crystal; space group; method; epitaxial strain on Fe(001) (best simple match) [%]
orthorhombic Zn₂NiCo₂Se₅; C222₁, orthorhombic; r²SCAN; 2.2